Formula & Space group & Case & Functional & Remark & Result \\
\hline
CdZn4S5 & P3m1 & holes & r²SCAN with spin–orbit coupling & - & highest power factor over relaxation time (300 K) 3.4 ×10¹⁰ W/(m K² s); highest power factor over relaxation time (600 K) 7.5 ×10¹⁰ W/(m K² s); highest power factor over relaxation time (900 K) 17 ×10¹⁰ W/(m K² s) \\
BaTiGe$_2$O$_7$ & C2 & - & r²SCAN & - & rms displacement along one axis at 0 K (Ba) 0.036 Å; rms displacement along one axis at 0 K (Ti) 0.040 Å; rms displacement along one axis at 0 K (Ge) 0.035 Å; rms displacement along one axis at 0 K (O) 0.059 Å \\
NiRhIrPd & P4mm & - & r²SCAN with spin–orbit coupling & - & orbital moments (spins along c, Rh) 0.015 μB; orbital moments (spins along c, Ir) 0.027 μB; orbital moments (spins along c, Pd) 0.028 μB; orbital moments (spins along a, Ni) 0.036 μB; orbital moments (spins along a, Rh) 0.012 μB \\
K2MgRuH6 & P-3m1 & at 300 K & r²SCAN & - & median lifetime (heat carriers along the best direction) 5.0 ps \\
La$_6$IrPd$_5$ & Immm & 193Ir Mössbauer spectrum & r²SCAN & - & quadrupole splitting (Ir) -0.25 mm/s; field gradient Vzz (Ir) -1.64 ×10²¹ V/m²; field gradient's asymmetry (Ir) 0.01 \\
MgBeSn$_2$As$_4$ & I-4 & missing Be atom & HSE & further charges may be stable & transition level above valence band (+1/0) 0.42 eV; transition level below conduction band (+1/0) 0.85 eV; transition level above valence band (0/-2) 0.53 eV; transition level below conduction band (0/-2) 0.73 eV \\
ordered Hf$_{0.5}$Zr$_{0.5}$O$_2$ & Cmmm & antisite Zr on the Hf sublattice, at the allowed chemical potentials that minimize its formation energy & r²SCAN with HSE06 band edges & - & formation energy with Fermi level in mid gap 0.06 eV \\
Pd$_2$AuSn$_4$ & C2/m & - & r²SCAN & - & field gradient Vzz (Au) -11.4 ×10²¹ V/m²; field gradient's asymmetry (Au) 0.80 \\
MgAlCrS4 & Imma & - & r²SCAN with spin–orbit coupling & - & magnetic anisotropy constant 0.029 MJ/m³; magnetic anisotropy energy 0.023 meV per magnetic atom \\
pyrope (Mg$_3$Al$_2$Si$_3$O$_{12}$) & - & temperature: 300 K & r²SCAN & - & frequency below which heat is carried in 100 nm grains (50%) 101 cm-1; frequency below which heat is carried in 100 nm grains (90%) 473 cm-1 \\
Ca$_5$P$_3$F & P6$_3$/mcm & electrons in the conduction band & HSE06 with spin–orbit coupling & - & Seebeck coefficient at 300 K (doping 1e+18 per cm³) -584 μV/K; Seebeck coefficient at 300 K (doping 1e+19 per cm³) -389 μV/K; Seebeck coefficient at 300 K (doping 1e+20 per cm³) -212 μV/K; Seebeck coefficient at 300 K (doping 1e+21 per cm³) -68 μV/K \\
Y$_5$Pt$_3$ & P6$_3$/mcm & - & r²SCAN & - & field gradient Vzz (Pt) 9.34 ×10²¹ V/m²; field gradient's asymmetry (Pt) 0.24 \\
Ba$_2$CaUO$_6$ & C2/m & missing U atom, at the allowed chemical potentials that minimize its formation energy & r²SCAN with HSE06 band edges & further charges may be stable & formation energy with Fermi level at valence band top (charge +4) 0.73 eV; formation energy with Fermi level at valence band top (charge +3) 1.13 eV; formation energy with Fermi level at valence band top (charge +2) 2.21 eV \\
Co$_3$Ni$_4$Rh$_2$ & C2/m & - & r²SCAN with spin–orbit coupling & - & orbital moments (spins along [2 0 −1], Rh) 0.065 μB; orbital moments (spins along b, Rh) 0.065 μB \\
TiMn & Fd-3m & - & r²SCAN & - & electrons per atom (filled shells, Ti 3d) 3.0; band centre from the Fermi level (filled shells, Ti 3d) -1.26 eV; electrons per atom (filled shells, Mn 3d) 5.5; band centre from the Fermi level (filled shells, Mn 3d) -2.79 eV \\
CaYB & Cmcm & - & r²SCAN & - & resistivity times mean free path along worst axis 216 ×10⁻¹⁶ Ω m² \\
Ag$_4$GaAl$_8$ & Pm & - & r²SCAN & - & elastic constant (C46) 11.1 GPa \\
AgAuTeSe$_3$ & P2$_1$/m & electrons in the conduction band & r²SCAN with spin–orbit coupling & The undoped crystal's own electrons and holes change the coefficient by 10 μV/K or more up to 10¹⁹ per cm³ at 300 K, up to 10²⁰ at 600 K and up to 10²⁰ at 900 K, and the second set's often at heavier doping and lower temperature too. Those values, of which some even have their sign reversed, hang on the overlap, and on giving electrons and holes the same relaxation time. r2SCAN can close a real gap. HSE06 gives these bands a gap of 0.28 eV & Seebeck coefficient at 600 K (doping 1e+18 per cm³) 7 μV/K; Seebeck coefficient at 600 K (doping 1e+19 per cm³) -16 μV/K \\
DyIrSi$_3$ & I4mm & 193Ir Mössbauer spectrum & r²SCAN & - & quadrupole splitting (Ir) -1.49 mm/s; field gradient Vzz (Ir) -9.64 ×10²¹ V/m²; field gradient's asymmetry (Ir) 0.00 \\
titanite-type CaGe2O5 & C2/c & interstitial Ca, in the growth that favours it most & r²SCAN with HSE06 band edges & further charges may be stable & formation energy with Fermi level at valence band top (charge +2) -1.29 eV \\
La2CrO6 & C2/c & at 300 K & r²SCAN & - & lattice thermal conductivity (a) 1.8 W/(m K); lattice thermal conductivity (b) 2.7 W/(m K); lattice thermal conductivity (c) 3.0 W/(m K) \\
pyrite platinum diphosphide & - & missing P atom & DD-RSH-CAM & - & transition level above valence band (-2/-3) 1.12 eV; transition level below conduction band (-2/-3) 0.27 eV \\
MgHf$_2$Pt$_2$ & P4/mbm & - & r²SCAN & - & quadrupole coupling size (Hf) 1507 MHz; highest NQR line (Hf) 311 MHz; field gradient Vzz (Pt) 26.4 ×10²¹ V/m²; field gradient's asymmetry (Pt) 0.41 \\
BaIn$_{11}$Ga & C2/m & - & r²SCAN & - & energy above hull 69 meV/atom \\
SrMg$_3$(CO$_3$)$_4$ & R32 & temperature: 600 K & r²SCAN & - & lattice thermal conductivity 2.2 W/(m K); isotopically pure lattice thermal conductivity 2.2 W/(m K); lattice thermal conductivity in 100 nm grains 2.1 W/(m K); lattice thermal diffusivity 0.69 mm²/s; heat capacity weighted anharmonic linewidth percent of frequency 3.8 \\
cubic ZnS(110) covered by trigonal SiO$_2$(10-10) & - & - & r²SCAN+rVV10 & - & shortest distance across 1.88 Å \\
BaSr2Pt & Cc & - & r²SCAN & - & field gradient Vzz (Pt) -4.52 ×10²¹ V/m²; field gradient's asymmetry (Pt) 0.86 \\
LaTiSbO$_6$ & P312 & free holes & HSE06 with spin–orbit coupling & The holes are so heavy that they may hop rather than move in bands, which the calculation assumes & highest power factor over relaxation time (300 K) 19 ×10¹⁰ W/(m K² s); highest power factor over relaxation time (600 K) 26 ×10¹⁰ W/(m K² s); highest power factor over relaxation time (900 K) 29 ×10¹⁰ W/(m K² s) \\
La2AgAu & Pmc21 & 197Au Mössbauer spectrum & r²SCAN & - & quadrupole splitting (Au) -2.08 mm/s; field gradient Vzz (Au) -18.6 ×10²¹ V/m²; field gradient's asymmetry (Au) 0.57 \\
Yb3Si5 on H-terminated diamond(111) & - & - & r²SCAN & - & interface energy 0.26 J/m² \\
tetragonal AlInAs$_2$(001) [zincblende (100)] on a tetragonal MgGeAs$_2$(001) substrate & - & - & r²SCAN+rVV10 with dielectric-dependent hybrid r²SCAN band edges & not checked against measurements & valence offset (film less substrate) 0.01 eV; conduction offset (film less substrate) -0.09 eV \\
Nb2P4O15 & P21 & W on Nb's site, site 2a at 0.22 0.98 0.9, in the growth that favours it most & r²SCAN with HSE06 band edges & further charges may be stable & formation energy with Fermi level at valence band top (charge +1) -3.60 eV; formation energy with Fermi level at valence band top (charge 0) 0.06 eV \\